| formula | symmetry | theory | μh along the stress axis at 300 K [cm²/(V s)] |
|---|---|---|---|
| γ-P3N5 | Imm2 | PBEsol on HSE06 bands + spin-orbit coupling | 13.78 |